First-principles data

MoSeTe [No. 160], isolated sheet, 1 layer
functional: LDA
cleavage energy Ecl: 0.3 J/m2

HfZr2TiNbN5 [Imm2]
functional: r2SCAN
average bond length from Zr to its 6 closest atoms: 2.259 Å

(110) L10 NiZn surface, 5.8 Å film
functional: PBE
nearest-neighbor distance averaged over all atoms: 2.474 Å
geometric slab thickness excluding atomic radii: 4.010 Å
shortest interatomic distance: 2.418 Å

ordered GeTe0.5S0.5, isolated sheet
functional: PW91
valence band maximum below the vacuum level: 4.5 eV

Al3AsSb2 [No. 156], neutral antisite aluminum on the antimony sublattice (AlSb) (site 1 of 4), 48-atom cell, from the pure elements
functional: PBEsol+D3(BJ)
remark: doubtful: it includes the strain energy of another functional's geometry
formation enthalpy: 2.2 eV

IrCoGeSi [No. 4]
functional: PET-OMat-S (machine-learned potential)
formation energy per atom: -0.3 eV atom⁻¹

TiSi [Cmmm], (010) surface, 8.4 Å film
functional: PBE
E_surf: 1.2 J/m2

In3Ga3Sb2As4 [Cm], (010) surface, 6.4 Å film
functional: r2SCAN
electron affinity: 4.5 eV

(100) AgCuNiSn surface [No. 31], 4.5 Å film
functional: PET-OMat-S (machine-learned potential)
remark: doubtful
E_surf: 0.8 J/m2

(110) MgO surface [No. 225], 12.0 Å film
functional: PBEsol
electron affinity: 2.6 eV
measured: MgO (Fm-3m): electron affinity 1 eV

Mn2CoAu [P4/mmm], (110) surface, 4.2 Å film
functional: PBE
remark: not the ground state
E_vac − EF: 4.5 eV

(100) α-cristobalite SiO2 surface, 10.1 Å film
functional: HSE06
electron affinity: 4.7 eV
measured: SiO2 (phase not stated): electron affinity 0.9 eV

HfZrSe2Te2 [No. 10], neutral selenium vacancy defect (VSe), 24-atom cell
functional: PBEsol
remark: doubtful
total spin magnetic moment of the cell: 0.106 μB
largest local magnetic moment (spin contribution): 0.013 μB

WMoTe4 [P21/m], Se substituting for Te (site 3 of 4), 1 in 16
functional: SevenNet-l3i5 (machine-learned potential)
remark: doubtful: it includes the strain energy of another functional's geometry
energy of substitution: -0.6 eV

InAlN2 [P3m1], (11-20) surface, 9.9 Å film
functional: PBE
electron affinity: 4.2 eV

CdHgS2 [R3m], As substituting for S (next to 1 Cd and 3 Hg), 1 in 14
functional: PET-OMat-S (machine-learned potential)
energy of substitution: 1.3 eV